{"formula": "Ti3Ge", "sg": "Pm-3n", "case": "neutral Ti-on-Ge antisite, 32-atom cell", "xc": "HSE06", "near-Fermi-level density of states (DOS, window half-width ≈ 0.4 eV) [states/eV per atom]": 0.942}
{"formula": "Sr2PtPd3", "sg": "R-3m", "case": "Ni_Pt, site fraction 1/4", "xc": "HISS", "near-Fermi-level density of states (DOS, window half-width ≈ 0.4 eV) [states/eV per atom]": 0.242}